Simulation summary

PBE0-D3(BJ)//ωB97X-D3(BJ) gives the gas-phase addition of BH<sub>3</sub> to MoOCl<sub>4</sub> to form MoH(BH<sub>2</sub>O)Cl<sub>4</sub> (remark: not checked against measurements; a species has a lower, rearranged form) a ΔH of reaction at 298 K of -42.1 kJ/mol. r²SCAN+rVV10 predicts that tetragonal (P42/nmc) ZrO2 with Gd on 3.12% of the cation sites, Sc on 3.12% of the cation sites and compensating vacancies on 1.56% of the O sites (stress-free, one quasi-random Zr30GdScO63 cell) has a mean net Bader charge of Gd of 2.22 e, a mean net Bader charge of Zr of 2.69 e, a mean net Bader charge of Sc of 2.12 e and a mean net Bader charge of O of -1.35 e. r²SCAN+rVV10 predicts that anatase TiO2 with 1 Zn for Ti and 1 O vacancy in 12 formula units (lowest arrangement found, stress-free, space group Cm) (remark: not checked against measurements) has a fractional contribution of oxygen to the valence band edge of 0.81, a fractional contribution of zinc to the valence band edge of 0.12, a fractional contribution of titanium to the valence band edge of 0.07, a normalized projection of the CBM onto Ti atoms of 0.94 and a normalized projection of the CBM onto O atoms of 0.06. r²SCAN+rVV10 predicts that a C atom (bonded to 2 F and C, and to O of the surface; one of 2 alike) of intact adsorbed hexafluorobutadiene on bare amorphous InGaZnO4 (coverage 0.86 per nm²) (remark: one small patch, and a learned potential made the glass; a bond of the surface opens) has a shortest C-F bond distance of 1.34 Å, a d<sub>max</sub>(C–F) of 1.45 Å, a C-C bond distance of 1.54 Å, a distance from adsorbate C to the bonded surface O atom of 1.32 Å and a vertical position with respect to the top non-H surface atom prior to adsorption of -0.3 Å. dielectric-dependent range-separated hybrid r²SCAN gives a lone H adatom on free-standing phosphorene-like (puckered) monolayer GeSe a maximum stable defect charge q<sub>max</sub> of 1 e and a lower limit of the stable charge-state range of -1 e. r2SCAN predicts that Ga-substituted polar orthorhombic Hf<sub>0.5</sub>Zr<sub>0.5</sub>O<sub>2</sub> with Ga on 6.25% of cation sites and 1.56% of the O sites vacant to compensate it ((001) film, +2% biaxial strain, one Hf<sub>15</sub>Zr<sub>15</sub>Ga<sub>2</sub>O<sub>63</sub> SQS) (remark: not checked against measurements) has an average clamped static dielectric constant of 28.1, an out-of-plane static dielectric constant at fixed strain of 30.7, an average ion-clamped dielectric constant ε<sub>∞</sub> of 4.78, a static dielectric constant along the long a axis at fixed strain of 21.2, a κ along b (static, fixed strain) of 32.4 and a clamped static relative permittivity along the polar axis c of 30.7. LAK on r²SCAN geometries predicts that a Ga atom (neighbours O at 1.82, 1.92 and 1.96 Å; nearest metal Zn at 3.07 Å; 1.81 Å from the defect) with the most spin in its sphere at an O vacancy holding one H (charge 0; as H on metal; the missing O was bonded to 1 In, 1 Ga and 1 Zn; nearest metals Zn at 1.8 Å, Ga at 1.8 Å, In at 2.5 Å, Ga at 3.1 Å and Zn at 3.2 Å) in amorphous In-Ga-Zn oxide (In:Ga:Zn = 1:3:2) (remark: a learned potential made the glass; this form is never the stable one in HSE06) has a l = 0 component of the spin population in the atom's PAW augmentation sphere of 0.149 electrons, an α minus β p-electron population in the atom's PAW sphere of 0.113 electrons and a d component of the site-projected spin magnetisation (PAW sphere) of 0.003 electrons. rev-vdW-DF2//r²SCAN+rVV10 gives the reaction [C2F3O2]* + Ru(EtCp)2 → EtCp* + [C2F3O2]Ru(EtCp)* (Ru(EtCp)2 = bis(ethylcyclopentadienyl)ruthenium) at a full inhibitor layer of CF3COOH (bound by CF3COOH → C2O2F3* + ½ H2; 6.3 per nm²) on bare Ru(0001) (1.57 nm² cell) (remark: not checked against measurements; a structure isn't fully relaxed; a surface atom is drawn up, over an unknown barrier; from a constrained structure, not a true saddle; its electronic state is in doubt) a saddle-point energy relative to the isolated reactants of 9.34 eV and an energy barrier with respect to the adsorbed state of 10.07 eV.